## tetragonal NpPd₂Ge₂ (space group I4/mmm)
mBEEF results
magnetic moment: 0.80 Bohr magnetons per atom

## trigonal AuCu₅Sn₄Bi₂ (space group P3m1), neutral missing Sn atom (site 2 of 4), 36-atom cell
r²SCAN results
average outward relaxation of the first-neighbor shell around the defect: 0.003 Å
maximum host-atom displacement Δr_max: 0.086 Å

## orthorhombic ordered Ta₀.₂₅Nb₀.₇₅O₂ (space group Immm)
PBEsol results
computed bandgap energy: 0.00 eV

## Pb₂SnS₃, film with its surfaces parallel to the (100) planes, about 8 Å thick ({110} on the underlying cubic axes), with Hg for the outermost Pb
vdW-DF-cx results
conduction band minimum below the vacuum level: 4.52 eV

## Ta4Pt4Si3Ge (space group Pm)
HSE06 results
computed bandgap energy: 0.00 eV

## Bi2Sb2S3Te3 (space group P2/m), sheet, 1 layer
HSE06+D3 results
mean nearest-neighbour distance: 2.760 Å
out-of-plane distance between the outermost atoms: 7.704 Å
cell length a: 4.118 Å
cell length b: 7.047 Å

## Sr3MgAl8 (space group R3m), Sn substituting for Al (site 2 of 4), 1 in 32
r²SCAN results
substitutional energy: -0.42 eV

## orthorhombic Ta₃MnIr₄ (space group Cmmm)
PBEsol results
computed bandgap energy: 0.00 eV

## Zr4Ag (space group I4/mmm), neutral Zr interstitial, 25-atom cell
r²SCAN results
mean density of states in a window of roughly ±0.4 eV centred on E_F: 0.996 states/eV per atom

## Y2PdAg (space group Fm-3m), Au substituting for Ag, 1 in 8
HSE06 results
mean density of states in a window of roughly ±0.4 eV centred on E_F: 0.560 states/eV per atom

## monoclinic SrIn₂I₄ (space group C2/m), Te at the I position (3-fold site), 1 in 20
rVV10 results
net spin magnetic moment per cell: 1 Bohr magnetons
highest spin magnetic moment among all atomic sites: 0.281 Bohr magnetons

## tetragonal magnesium silicide (space group P4/nmm), (100) face, 8.3 Å film
PBEsol results
work function φ: 3.66 eV

## tetragonal Ca₁₀Bi₄O₃ (space group I4/mmm)
N12 results
mean density of states in a window of roughly ±0.4 eV centred on E_F: 0.465 states/eV per atom

## hcp tin (space group P6₃/mmc), (0001) face, 10.6 Å film
HSE03+SOC results
work function φ: 4.17 eV
expt.: Sn (I41/amd): work function 4.43 eV (contact potential difference)

## 1T-titanium ditelluride, Sc at the Ti position, 1 in 9
rVV10 results
substitutional energy: -0.91 eV

## CdAt2 (space group R-3m), sheet, 1 layer
PBEsol+D3 results
conduction band minimum below the vacuum level: 3.78 eV

## tetragonal BaMgAsH (space group P4/nmm)
LDA results
computed E_g (direct): 1.378 eV

## orthorhombic Fe₂PdAl₂B₂ (space group Cmmm), (100) face, 5.8 Å film
r²SCAN results
magnetic moment: 0.60 Bohr magnetons per atom

## trigonal Co₄NiCu (space group P3m1), Fe at the Co position (site 4 of 8), 12.5% Fe
r2SCAN+rVV10 results
mean density of states in a window of roughly ±0.4 eV centred on E_F: 0.744 states/eV per atom
DOS spin polarization near E_F: -63.78 %
net spin magnetic moment per cell: 16.36 Bohr magnetons
highest spin magnetic moment among all atomic sites: 2.788 Bohr magnetons

## LuAu3 (space group Pmmn)
r2SCAN+rVV10 results
mean density of states in a window of roughly ±0.2 eV centred on E_F: 0.314 states/eV per atom

## Hf3SnO8 (space group C2/m), neutral Hf vacancy (site 1 of 2), 36-atom cell, from the pure elements
r²SCAN results
defect formation enthalpy ΔH_f: 18.60 eV

## Zn3Al (space group I4/mmm), In substituting for Al, 1 in 8
r²SCAN results
substitutional energy: 0.38 eV

## cubic LiScIrSb (space group F-43m)
HISS results
computed E_g (direct): 1.684 eV
hole conductivity effective mass (directional harmonic mean): 0.252 m₀

## trigonal LaAu₂ZnGa₂ (space group P-3m1), (11-20) face, 6.6 Å film
r2SCAN+D3(BJ)-ATM results
work function φ: 4.00 eV

## cubic Mg₂YAg (space group F-43m)
HSEsol+SOC results
computed bandgap energy: 0.00 eV

## orthorhombic ZrNiInSe₃ (space group Cmcm), neutral missing Ni atom, 36-atom cell
r2SCAN+rVV10 results
mean density of states in a window of roughly ±0.4 eV centred on E_F: 0.487 states/eV per atom

## CuIn (space group I4/m), (100) surface, 14.1 Å film
PBEsol results
surface energy γ: 0.91 J/m^2

## cubic YScPt₂ (space group Fm-3m), (110) face, 4.8 Å film
r2SCAN+SOC results
work function φ: 3.13 eV

## Mo2CoB2, (100) film, about 11 Å thick, with Rh for the outermost Co
HSE06 results
work function φ: 4.43 eV

## cubic ScAuZnIn (space group F-43m)
HSE06 results
mean density of states in a window of roughly ±0.4 eV centred on E_F: 0.279 states/eV per atom

## monoclinic CoPd₂PtNi₈B₄ (space group Cm)
HSE06 results
mean density of states in a window of roughly ±0.4 eV centred on E_F: 0.352 states/eV per atom
DOS spin polarization near E_F: -15.63 %
highest spin magnetic moment among all atomic sites: 2.356 Bohr magnetons

## tetragonal Mg₄Rh₅Ge (space group P4/mmm), (110) face, 8.6 Å film
HSE06 results
mean density of states in a window of roughly ±0.2 eV centred on E_F: 0.455 states/eV per atom